Calculated properties

At the r²SCAN level, Mn₃Fe₂WO₉ (P6₃cm) shows an E(lowest collinear) − E(noncollinear) of 0.0 meV per magnetic atom, a stabilisation energy of non-collinear magnetic order at fixed crystal structure of 0.0 meV per magnetic atom, a noncoplanar stabilization energy relative to the most stable coplanar or collinear spin configuration of 0.0 meV per magnetic atom, a stabilisation energy of the lowest-energy order found (collinear or non-collinear) with respect to the candidate's own magnetic order of 0.0 meV per magnetic atom, a net moment per magnetic atom from an unconstrained noncollinear calculation of 1.00 μB and a magnetisation with non-collinear order allowed of 0.36 T.

At the GGA-PBE level, ZrBe2H2 (P-3m1) shows a theoretical energy band gap of 0.00 eV.

At the r2SCAN+rVV10 level, CsNaCoI₄ (I4̄) shows a formation energy of -1.02 eV atom⁻¹.

Experimentally, Co2SiO4 (orthorhombic, Pnma) has an ordered moment of 3.3 μB (for Co, 4.2 K). According to r2SCAN+U, beta-Co₂SiO₄ has a largest atomic magnetic moment of 2.62 μB, a magnetisation μ_0M of 0.00 T and a lowest energy among non-FM spin configurations, referenced to FM of -11 meV per magnetic atom.

At the r2SCAN+rVV10 level, Cs4MoO5 (I-4) shows a magnetization M of 0.00 μB per atom.

According to r2SCAN+rVV10, ZrIBr (P3̄m1) has a magnetization M of 0.00 μB per atom.

According to r²SCAN, Li4BrCl3 (Pm-3m) has a theoretical energy band gap of 6.85 eV.

At the r²SCAN level, Cs₂PbNiBr₆ (P6̄m2) shows a magnetization M of 0.00 μB per atom.

According to GGA-PBE, GdNiSi (Pnma) has a magnetization M of 0.00 μB per atom.

According to r2SCAN+rVV10, Sr2LuTaO6 (R-3) has a magnetization M of 0.00 μB per atom.

At the r²SCAN level, UFeCoSi2 (P4/nmm) shows a formation energy of -0.51 eV atom⁻¹.

According to r²SCAN, Th2Ni3S2 (Cmcm) has a theoretical density of 8.89 g/cm3, a ΔE vs. competing phases of 258 meV per atom, an E_coh of 5.54 eV atom⁻¹ and a DOS at E_F of 0.48 per eV per atom.

At the r2SCAN+rVV10 level, K₂La₃Te₄ (P3̄m1) shows a formation energy of -1.58 eV atom⁻¹.

According to HSEsol, KSn₂Br₅ (I4/mcm) has a cell volume per atom of 30.8 Å³/atom.

At the r²SCAN level, Li₂AuAs (P3₁21) shows a magnetization M of 0.00 μB per atom.

Experiment gives GeO2 (rutile, P42/mnm) an optical gap of 5.35 eV (direct-allowed transition). According to HSE, GeO₂ (I4/m) has a theoretical energy band gap of 5.05 eV.

According to GGA-PBE, LiSmSe₂ (R3̄m) has a cell volume per atom of 24.3 Å³/atom.

According to r2SCAN+D3, Bi₂TeO₆ (R3̄) has a theoretical density of 7.89 g/cm3 and a ΔE vs. competing phases of 104 meV per atom.

At the r2SCAN+U level, KMgNiF₆ (P4₂/mmc) shows a theoretical density of 3.30 g/cm3 and a ΔE vs. competing phases of 87 meV per atom.

At the r2SCAN+rVV10 level, NiFeCl₄ (Imma) shows a formation energy of -1.14 eV atom⁻¹.

At the r2SCAN+rVV10 level, RbRa₂Br₅ (I4/mcm) shows a cell volume per atom of 36.8 Å³/atom.

At the vdW-DF3-opt2 level, Sr₃CdCl₈ (R3̄m) shows a magnetization M of 0.00 μB per atom.

According to r²SCAN, U₂WC₃ (R3̄m) has a cell volume per atom of 13.1 Å³/atom.

At the r2SCAN+U+rVV10 level, TlMnF4 (C2/c) shows a cell volume per atom of 14.7 Å³/atom.